At the r2SCAN level, LaPd4Sb2 (space group P42/mnm) shows a plasma frequency of 3.52 eV, a rms Fermi velocity of 4.28 ×10⁵ m/s, a resistivity times mean free path of 18.9 ×10⁻¹⁶ Ω m², a lowest plasma frequency of 2.84 eV, a highest plasma frequency of 4.58 eV and a resistivity times mean free path along best axis of 12.0 ×10⁻¹⁶ Ω m². According to r2SCAN, Sc2Hf3Al (space group Cmmm) has a plasma frequency of 3.05 eV, a rms Fermi velocity of 2.71 ×10⁵ m/s, a resistivity times mean free path of 15.6 ×10⁻¹⁶ Ω m², a lowest plasma frequency of 2.84 eV, a highest plasma frequency of 3.20 eV and a resistivity times mean free path along best axis of 13.9 ×10⁻¹⁶ Ω m². At the r2SCAN level, Ti2RhPd (space group I4/mmm) shows a plasma frequency of 4.50 eV, a rms Fermi velocity of 3.55 ×10⁵ m/s, a resistivity times mean free path of 10.2 ×10⁻¹⁶ Ω m², a lowest plasma frequency of 3.57 eV, a highest plasma frequency of 4.90 eV and a resistivity times mean free path along best axis of 8.81 ×10⁻¹⁶ Ω m². According to r2SCAN, Ag3Au3In2 (space group Pmmm) has a plasma frequency of 7.71 eV, a rms Fermi velocity of 12.4 ×10⁵ m/s, a resistivity times mean free path of 10.5 ×10⁻¹⁶ Ω m², a lowest plasma frequency of 7.53 eV, a highest plasma frequency of 7.86 eV and a resistivity times mean free path along best axis of 10.1 ×10⁻¹⁶ Ω m². At the r2SCAN+rVV10 level, Au3Sn2Sb2 (space group C2/m) shows a plasma frequency of 5.66 eV, a rms Fermi velocity of 8.94 ×10⁵ m/s, a resistivity times mean free path of 14.5 ×10⁻¹⁶ Ω m², a lowest plasma frequency of 4.31 eV, a highest plasma frequency of 6.58 eV and a resistivity times mean free path along best axis of 11.2 ×10⁻¹⁶ Ω m². According to r2SCAN, Y3Ag4Sn2Si2 (space group Immm) has a plasma frequency of 2.92 eV, a rms Fermi velocity of 5.54 ×10⁵ m/s, a resistivity times mean free path of 35.2 ×10⁻¹⁶ Ω m², a lowest plasma frequency of 1.96 eV, a highest plasma frequency of 3.97 eV and a resistivity times mean free path along best axis of 20.5 ×10⁻¹⁶ Ω m². At the r2SCAN level, Sr3Pd20P6 (space group Fm-3m) shows a plasma frequency of 2.64 eV, a rms Fermi velocity of 3.56 ×10⁵ m/s and a resistivity times mean free path of 27.3 ×10⁻¹⁶ Ω m². At the r2SCAN+rVV10 level, Sr6Sb3O2 (space group I4/mmm) shows a plasma frequency of 1.82 eV, a rms Fermi velocity of 2.60 ×10⁵ m/s, a resistivity times mean free path of 42.7 ×10⁻¹⁶ Ω m², a lowest plasma frequency of 1.09 eV, a highest plasma frequency of 2.09 eV and a resistivity times mean free path along best axis of 32.2 ×10⁻¹⁶ Ω m². According to r2SCAN, Mo5Cr4 (space group I4/mmm) has a plasma frequency of 3.86 eV, a rms Fermi velocity of 5.17 ×10⁵ m/s, a resistivity times mean free path of 17.9 ×10⁻¹⁶ Ω m², a lowest plasma frequency of 3.57 eV, a highest plasma frequency of 4.38 eV and a resistivity times mean free path along best axis of 14.3 ×10⁻¹⁶ Ω m². At the r2SCAN level, Cu2MnGe (space group P4/mmm) shows a plasma frequency of 4.75 eV, a rms Fermi velocity of 6.34 ×10⁵ m/s, a resistivity times mean free path of 14.7 ×10⁻¹⁶ Ω m², a lowest plasma frequency of 4.26 eV, a highest plasma frequency of 5.62 eV and a resistivity times mean free path along best axis of 10.8 ×10⁻¹⁶ Ω m². According to r2SCAN, Y3ZrS6 (space group R-3) has a plasma frequency of 0.25 eV, a rms Fermi velocity of 1.04 ×10⁵ m/s, a resistivity times mean free path of 914 ×10⁻¹⁶ Ω m², a lowest plasma frequency of 0.24 eV, a highest plasma frequency of 0.26 eV and a resistivity times mean free path along best axis of 856 ×10⁻¹⁶ Ω m². According to r2SCAN, Ca8AgSn2 (space group C2/m) has a plasma frequency of 2.23 eV, a rms Fermi velocity of 3.57 ×10⁵ m/s, a resistivity times mean free path of 36.8 ×10⁻¹⁶ Ω m², a lowest plasma frequency of 1.81 eV, a highest plasma frequency of 2.75 eV and a resistivity times mean free path along best axis of 24.3 ×10⁻¹⁶ Ω m². At the r2SCAN+rVV10 level, rocksalt LaSe shows a plasma frequency of 5.59 eV, a rms Fermi velocity of 7.22 ×10⁵ m/s and a resistivity times mean free path of 12.2 ×10⁻¹⁶ Ω m². At the r2SCAN+rVV10 level, BaScAs (space group P4/nmm) shows a plasma frequency of 2.19 eV, a rms Fermi velocity of 2.88 ×10⁵ m/s, a resistivity times mean free path of 32.0 ×10⁻¹⁶ Ω m², a lowest plasma frequency of 1.87 eV, a highest plasma frequency of 2.33 eV and a resistivity times mean free path along best axis of 27.8 ×10⁻¹⁶ Ω m². At the r2SCAN+rVV10 level, BaYTe2 (space group R3m) shows a plasma frequency of 3.05 eV, a rms Fermi velocity of 4.34 ×10⁵ m/s, a resistivity times mean free path of 24.5 ×10⁻¹⁶ Ω m², a lowest plasma frequency of 2.21 eV, a highest plasma frequency of 3.39 eV and a resistivity times mean free path along best axis of 20.4 ×10⁻¹⁶ Ω m². According to r2SCAN, EuCo2Ga3 (space group Cmcm) has a plasma frequency of 1.76 eV, a rms Fermi velocity of 1.73 ×10⁵ m/s, a resistivity times mean free path of 30.3 ×10⁻¹⁶ Ω m², a lowest plasma frequency of 1.56 eV, a highest plasma frequency of 2.05 eV and a resistivity times mean free path along best axis of 25.2 ×10⁻¹⁶ Ω m². At the r2SCAN level, EuRh3Ge7 (space group R-3c) shows a plasma frequency of 1.99 eV, a rms Fermi velocity of 2.37 ×10⁵ m/s, a resistivity times mean free path of 37.8 ×10⁻¹⁶ Ω m², a lowest plasma frequency of 1.60 eV, a highest plasma frequency of 2.15 eV and a resistivity times mean free path along best axis of 31.4 ×10⁻¹⁶ Ω m². At the r2SCAN level, Zr2ZnGe (space group P21/m) shows a plasma frequency of 3.78 eV, a rms Fermi velocity of 4.23 ×10⁵ m/s, a resistivity times mean free path of 15.2 ×10⁻¹⁶ Ω m², a lowest plasma frequency of 2.38 eV, a highest plasma frequency of 5.19 eV and a resistivity times mean free path along best axis of 7.87 ×10⁻¹⁶ Ω m². According to r2SCAN, Hf2RuGa3 (space group P63/mmc) has a plasma frequency of 2.82 eV, a rms Fermi velocity of 2.83 ×10⁵ m/s, a resistivity times mean free path of 20.3 ×10⁻¹⁶ Ω m², a lowest plasma frequency of 2.26 eV, a highest plasma frequency of 3.70 eV and a resistivity times mean free path along best axis of 13.0 ×10⁻¹⁶ Ω m². According to r2SCAN, Er2Pd2In (space group P4/mbm) has a plasma frequency of 3.73 eV, a rms Fermi velocity of 4.97 ×10⁵ m/s, a resistivity times mean free path of 19.4 ×10⁻¹⁶ Ω m², a lowest plasma frequency of 3.26 eV, a highest plasma frequency of 4.51 eV and a resistivity times mean free path along best axis of 14.8 ×10⁻¹⁶ Ω m². According to r2SCAN, Ca2Rh5B2Sb (space group P4/mbm) has a plasma frequency of 2.76 eV, a rms Fermi velocity of 3.17 ×10⁵ m/s, a resistivity times mean free path of 25.0 ×10⁻¹⁶ Ω m², a lowest plasma frequency of 2.48 eV, a highest plasma frequency of 3.25 eV and a resistivity times mean free path along best axis of 16.6 ×10⁻¹⁶ Ω m². According to r2SCAN, TaPdGe (space group Pnma) has a plasma frequency of 2.97 eV, a rms Fermi velocity of 3.25 ×10⁵ m/s, a resistivity times mean free path of 19.2 ×10⁻¹⁶ Ω m², a lowest plasma frequency of 2.57 eV, a highest plasma frequency of 3.25 eV and a resistivity times mean free path along best axis of 15.5 ×10⁻¹⁶ Ω m². At the r2SCAN level, Fe3Zn22 (space group C2/m) shows a plasma frequency of 4.58 eV, a rms Fermi velocity of 6.63 ×10⁵ m/s, a resistivity times mean free path of 19.7 ×10⁻¹⁶ Ω m², a lowest plasma frequency of 4.20 eV, a highest plasma frequency of 4.88 eV and a resistivity times mean free path along best axis of 17.3 ×10⁻¹⁶ Ω m². At the r2SCAN level, HfNi6Sn (space group P4/mmm) shows a plasma frequency of 2.48 eV, a rms Fermi velocity of 3.72 ×10⁵ m/s, a resistivity times mean free path of 32.1 ×10⁻¹⁶ Ω m², a lowest plasma frequency of 2.46 eV, a highest plasma frequency of 2.49 eV and a resistivity times mean free path along best axis of 31.1 ×10⁻¹⁶ Ω m².